Simulation summary

Compound & Symmetry & Functional & Result \\
\hline
MnSnF4 & P-1 & r2SCAN+U & C44 24.8 GPa; C55 32.5 GPa; C66 26.3 GPa; C14 -0.3 GPa; C15 10.6 GPa; C16 -5.3 GPa \\
NaCuCo$_{2}$F$_{8}$ & Cmmm, no. 65 & r2SCAN+U & ρλ product along the least favorable axis 156 ×10⁻¹⁶ Ω m²; current spin polarisation P 73 % \\